Simulation summary

reaction Mo((CH3)3CN)2(N(CH3)2)* → Mo((CH3)3CN)(N(CH3)2)* + (CH3)3CN* on Mo(321); harmonic transition-state theory on RPBE//rev-vdW-DF2; log10(kf/s⁻¹) at 200 °C: 5.9; log10(kf/s⁻¹) at 300 °C: 7.1; log10(kf/s⁻¹) at 400 °C: 7.9
CNH2* dissociation to NH2* + C* on MnP-type RhSi(011) (Si termination, b < a < c setting); harmonic transition-state theory on r²SCAN+rVV10//rev-vdW-DF2 (remark: the same calculation in rev-vdW-DF2 missed its lab check on barriers); log10(kf/s⁻¹) at 200 °C: -1.7; log10(kf/s⁻¹) at 300 °C: 0.9; log10(kf/s⁻¹) at 400 °C: 2.7; log10 of the reverse rate coefficient in s⁻¹ per surface site at 300 °C, for unit coverages of the reacting species: -0.9
SiH(CH3)3(a) → SiH(CH3)2(a) + CH3(a) on the ruthenium (0001) surface; harmonic transition-state theory on RPBE//rev-vdW-DF2 (remark: it probably has a faster way to split; the reactant is unbound in this method, so this means little); log10(kf/s⁻¹) at 200 °C: -5.2; log10(kf/s⁻¹) at 300 °C: -2.6; log10(kf/s⁻¹) at 400 °C: -0.7
reaction W(N(CH3)2)* + O* → W(CH3NCH2)* + OH* on W(110); harmonic transition-state theory on rev-vdW-DF2 (remark: this method missed its lab check on barriers); lg(kf/s⁻¹) at 200 °C, site-normalised, unit coverages: -3.8; lg(kf/s⁻¹) at 300 °C, site-normalised, unit coverages: -1.0; lg(kf/s⁻¹) at 400 °C, site-normalised, unit coverages: 1.0; log10 of the reverse rate coefficient in s⁻¹ per surface site at 300 °C, for unit coverages of the reacting species: 3.7